Calculated properties

HSE06 predicts that BaSrCuAsO (Pm) has a Ba–neighbour distance averaged over the 2 closest atoms of 2.764 angstrom and a Sr–neighbour distance averaged over the 2 closest atoms of 2.617 angstrom.